DFT results

Crystal & Symmetry & System & Functional & Theoretical widest band gap in the vicinity of the Fermi level [eV] & Theoretical electronic gap between occupied and empty levels [eV] \\
\hline
In2AlPAs2 & Cm & neutral As vacancy (next to 1 Al and 3 In), 36-atom cell & PBE & 0.487 & 0.000 \\